Calculations on the reactant complex of the gas-phase ligand exchange SnH2(CH3)2 + AlH3 → SnH3(CH3) + AlH2(CH3) (singlet) with ωB97X-D3(BJ) yield a r(Sn–C) of the scissile bond of 2.12 Å, a tin-carbon bond order from Mayer analysis for the bond that the reaction breaks of 1.08, a r(Al–H) of the scissile bond of 1.60 Å, an aluminum-hydrogen bond order from Mayer analysis for the bond that the reaction breaks of 0.89, a Sn–H distance (bond formed in the reaction) of 2.92 Å and a Mayer bond order (MBO) of the Sn–H bond created during the reaction of 0.05.